Simulation summary

## the gas-phase ligand exchange WCl5 + Si2H6 → WHCl4 + SiH3SiH2Cl
r2SCAN-D4//ωB97X-D3(BJ) results
remark: not checked against measurements; strong spin-orbit coupling is left out
enthalpic barrier at 298 K from infinitely separated reactants along the doublet reaction path: 57.8 kJ mol⁻¹

## β-trisilicon tetranitride (P63/m), As_Si center, charge -3, atom: Si with 4 N at 1.71 to 1.79 Å and 1 As at 2.39 Å, 2.4 Å from the defect
r2SCAN results
Si Bader charge q (ground state): 3.02 e
Δq_Bader(Si) relative to the pristine bulk: -0.06 e

## CuAl2 (I4/mcm), 0.2 at.% excess Cu
PBEsol + transition-state theory with r2SCAN vibrations results
remark: the same calculation in r2SCAN missed its lab check on diffusion in compounds; a lower path may exist
local Arrhenius slope −k_B ∂ln D/∂(1/T) at 300 °C for net-transport, non-tracer D of Al along c: 1.67 eV
log₁₀(D_c / cm² s⁻¹) for net Al transport at 100 °C (non-tracer): -25.2
log₁₀(D_c / cm² s⁻¹) for net Al transport at 300 °C (non-tracer): -17.3
log₁₀(D_c / cm² s⁻¹) for net Al transport at 400 °C (non-tracer): -15.1

## amorphous MoO3 slab model of molybdenum native oxide with 4.1 OH/nm² compared to an amorphous HfO2 slab with 6.7 OH/nm², initial uptake of tetrakis(dimethylamido)hafnium after the inhibitor trimethoxy(propyl)silane (100 Pa; a full layer wherever it stays), precursor at 10 Pa
transition-state theory on HSE06-D3(BJ)//r2SCAN+rVV10 (no better than guessing on published processes) results
remark: r2SCAN+rVV10 missed its lab check on sticking probabilities; first steps on ideal surfaces, not a film's selectivity; one patch of a glass that a learned potential made; the limits are for a further step that takes 1 s or no time; this approach missed its lab check on selectivity; uptake on oxidised Mo is rough
lower limit of the base-10 logarithm of the rate of uptake on oxidised Mo relative to that on HfO2 at 150 °C: 16.9
upper bound of the log10 uptake-rate ratio of oxidised Mo to HfO2 at 150 °C: 28.9